DFT results

| Crystal | System | Method | Remark | Harmonic wavenumber (intensity-weighted mean) [cm-1] |
|---|---|---|---|---|
| Q³ α-cristobalite SiO₂(101) surface (4.9 SiOH nm⁻²) | band of the bend of OH bonded to Si (mixed with the bend of OH bonded to Ga; the lower in wavenumber of 2 such; 2 modes per cell) at the reacting site before the step Ga-O-H* + HfCl4 → Ga-O-HfCl3* + HCl (earlier: GaMe3 binds at O-H and loses Me as CH4, then H2O replaces the grafted group's Me with OH, releasing CH4 (twice)), supercell cross-section 1.6 nm² | r2SCAN+rVV10 | such values missed their lab check in r2SCAN+rVV10 | 864 |